BaSr2Mg (P4mm)
functional: r²SCAN
density of states within about 0.4 eV of the Fermi energy: 1.130 states/eV per atom

Pd-Ni compound Pd2Ni (#12), Ag(Pd) (12-fold site), 1 out of 24
functional: PBEsol
density of states within about 0.4 eV of the Fermi energy: 1.520 states/eV per atom
spin polarization near the Fermi level: -46.40 %
total spin magnetic moment of the cell: 16.05 μ_B
largest local spin magnetic moment μ_spin: 0.877 μ_B

strontium copper oxide SrCu2O3 (#65), Cl(O) (6-fold site), 1 out of 18
functional: PBEsol
density of states within about 0.4 eV of the Fermi energy: 0.314 states/eV per atom

Ti (P6/mmm), Cr substituting for Ti (11-fold site), 1 in 36
functional: r²SCAN
density of states within about 0.4 eV of the Fermi energy: 1.096 states/eV per atom

As2 P3 Ta5 (#187), Si(As), 1 out of 6
functional: r2SCAN+SOC
remark: doubtful
density of states within about 0.4 eV of the Fermi energy: 0.265 states/eV per atom

zirconium nickel gallium antimonide Zr2Ni4GaSb (#12)
functional: HSE06
density of states within about 0.4 eV of the Fermi energy: 0.388 states/eV per atom

Sr-Ca-Au compound SrCa3Au4 (#123), V(Ca)[0] (site 2 of 3), supercell size: 32 atoms
functional: r²SCAN
density of states within about 0.4 eV of the Fermi energy: 0.598 states/eV per atom

Ca-Ag-Zn compound Ca2AgZn5 (#11), V(Zn)[0] (8-fold site), supercell size: 32 atoms
functional: PBEsol
density of states within about 0.4 eV of the Fermi energy: 0.489 states/eV per atom

Ta-Ir compound Ta8Ir (#139), V(Ta)[0] (14-fold site), supercell size: 27 atoms
functional: r²SCAN
density of states within about 0.4 eV of the Fermi energy: 0.954 states/eV per atom

alpha-Sn (Fd-3m), Lu substituting for Sn, 3.12% Lu
functional: SCAN
density of states within about 0.4 eV of the Fermi energy: 0.198 states/eV per atom

Sc-Ag-Zn compound ScAgZn4 (#186)
functional: LDA
density of states within about 0.4 eV of the Fermi energy: 0.525 states/eV per atom

Mg5GaSn (P4/mmm)
functional: TPSS
remark: doubtful
density of states within about 0.4 eV of the Fermi energy: 0.281 states/eV per atom